## otherwise saturated Cl/Si(001)-(2×1) surface, reaction C2H2(g) → C2H2* (addition to dangling bonds; one C atom bonds to each site) at the two atoms of one dimer (bare Si and bare Si), periodic cell with a 2.36 nm² cross section
HSE06-D3(BJ)//r2SCAN+rVV10 results
remark: r2SCAN+rVV10 missed its lab check on barriers
activation barrier (from the adsorbed state): 0.01 eV
transition-state energy (relative to the separated reactants): -0.83 eV
reverse barrier: 2.54 eV